Calculated properties

Calculations on Sn2HfSiO6 [R3] (-2% biaxial strain in the (0001) plane) with sX-LDA yield an average volume per atom of 14.3 Å³/atom.

With HSE06, we obtain for Nb3Cu2AuZn6 [Cmmm] an average volume per atom of 15.0 Å³/atom.